Computed values

At the HSE06 on r2SCAN geometries level, a Ga atom (neighbours O at 1.84, 1.84, 1.86 and 1.90 Å; nearest metal Zn at 3.08 Å; 3.13 Å from the defect) at an O vacancy (charge +2; the missing O was bonded to 1 Ga and 2 Zn; nearest metals Ga at 2.0 Å, Zn at 2.1 Å, Zn at 2.7 Å, Ga at 3.1 Å and Ga at 3.1 Å) in InGaZnO4 (amorphous, quench rate = 3 K/ps) (remark: such values missed their lab check; a learned potential made the glass; the structure isn't a minimum in HSE06; includes a lasting rearrangement of the glass; the sign means little, as η is near 1) shows a quadrupole coupling C_Q of ⁷¹Ga of -11.1 MHz and a field-gradient asymmetry η of 0.94.